First-principles data

the H impurity in the Σ19 (116)[11̄0] symmetric tilt boundary of bcc molybdenum (boundary loaded with 1.63 solute atoms per nm²) was studied in RPBE (remark: the same calculation in r2SCAN missed its lab check), where its E_seg at the most stable site (reference: most stable site in bulk Mo, negative = bound) equals -0.90 eV.